Calculated properties

compound	space group	system	functional	computed VBM–CBM gap [eV]
rhombohedral SrCa<sub>3</sub>MgIn<sub>3</sub>	R-3m	50% unlike-species pairs, R-3m ordering	DFT-r2SCAN	0.0
monoclinic C<sub>2</sub>H<sub>12</sub>F<sub>6</sub>N<sub>6</sub>Ti	C2/m	+2.4% (001) biaxial strain	HSE06+D3	4.7
orthorhombic CuHS	Aem2	-	HSE06+D3(BJ)	1.5
triclinic ordered In<sub>0.75</sub>Al<sub>0.25</sub>P<sub>0.5</sub>As<sub>0.5</sub>	P1	same cell size and shape as In<sub>3</sub>AlP<sub>2</sub>Sb<sub>2</sub>	PBEsol+D3(BJ)	0.0
monoclinic CuAgGeS<sub>3</sub>	Cm	-	DFT-r2SCAN	0.0
rhombohedral CdZn<sub>2</sub>S<sub>2</sub>Se	R3m	-	DFT-PBEsol	0.7
tetragonal RhAu<sub>8</sub>	I4/mmm	-1.5% [001] uniaxial strain	DFT-PBEsol	0.0
trigonal Ni<sub>5</sub>CuIn<sub>9</sub>	P31m	-	HSE12s	0.0
tetragonal Sc<sub>2</sub>VAsO<sub>8</sub>	I-4	+2% [001] uniaxial strain, lateral dimensions fixed	DFT-HSE06	4.3
orthorhombic KCNS	-	-	DFT-PBEsol	3.9
monoclinic ordered YSc<sub>0.5</sub>In<sub>0.5</sub>N<sub>2</sub>	C2/m	-	DFT-HSE06	2.0
Ti3MoCu3	R3m	-	SOGGA	0.0